r2SCAN+rVV10 with HSE06 band edges predicts that Li on Sr's site in SrAu2SnSe4 (space group I222) has an acceptor ionization energy (0/-1) of 0.04 eV and an E_CBM - E(0/-1) of 1.27 eV.
r²SCAN gives a Li–Mn defect pair (Li_Ga–Mn_Ga) in hexagonal GaN an E(+1/0) - E_VBM of -0.02 eV, an acceptor ionization energy (0/-1) of 1.20 eV, an E(-1/-2) - E_VBM of 1.73 eV and an E(-2/-3) - E_VBM of 2.69 eV.